Calculated properties

r²SCAN run on MgPd8H6 (P-1), (001) surface finished: WF = 5.36 eV
r²SCAN run on Sc2Ir2Al(001) surface (#71) finished: adsorption energy of the undissociated CH4 molecule with the r²SCAN meta-GGA = -0.17 eV
r2SCAN+rVV10 run on NbRhTe5 (Cmcm) finished: incompressibility = 40 GPa
r²SCAN run on Y3PdGe3 (#44) finished: shear modulus = 41 GPa, Young's modulus E = 106 GPa